Computed values

crystal	symmetry	system	method	remark	result
C5H8Cl8V2O5	No. 14	-	PET-OMat-S+D3(BJ) (machine-learned potential)	-	arithmetic mean of the Voigt and Reuss shear moduli 7.33 GPa; Young's modulus (Voigt–Reuss–Hill average) 17.45 GPa; Voigt-Reuss-Hill Poisson ratio ν_VRH 0.191
intermetallic NbIrCuAl5	No. 156	-	PET-OMat-S (machine-learned potential)	-	lowest q = 0 optical phonon frequency ν_opt (minus sign if imaginary) 82.87 cm-1
lanthanum gold aluminum oxide (LaAu2AlO4)	No. 12	-	evGW0@PBEsol	-	computed band gap Eg 2.28 eV
RbInAsH	No. 186	-	DFT (PBEsol)	-	ΔHf -0.33 eV/atom
intermetallic NbIr2	No. 227	-	HSE12	-	incompressibility 324 GPa
BeZn3TeS3	No. 44	Cm chemical order, 42% hetero-pairs	rSCAN	-	hole effective mass mh* harmonically averaged over directions 0.354 m0; energy relative to the R3m ordering 10.02 meV atom⁻¹
RhN2 (rhodium dinitride)	No. 58	-	r2SCAN meta-GGA	-	density of electronic states g(E) within roughly 0.4 eV on either side of the Fermi level 0.460 states/eV per atom
Cd7ZnSeTe7	No. 160	biaxially strained by +2% in the (0001) plane, cell otherwise fixed	r2SCAN meta-GGA	-	energy relative to the unstrained structure 7.062 meV atom⁻¹; mean in-plane stress (negative in compression) 1.793 GPa
intermetallic MnCo2PtNi4	No. 123	-	HSE06 hybrid DFT	doubtful: it includes the strain energy of another functional's geometry	ΔHf -0.17 eV/atom
C16H6N4O4	No. 4	under 6 GPa	rVV10	-	computed lowest direct bandgap 1.258 eV
Y2Ru3Cu	R-3m	+3.6% biaxial strain in the (0001) plane	r2SCAN meta-GGA	-	mean atomic volume 18.0 A^3/atom
Li4SrCS	No. 187	-	MACE-MPA-0 (machine-learned potential)	-	lowest q = 0 optical phonon frequency ν_opt (minus sign if imaginary) -64.11 cm-1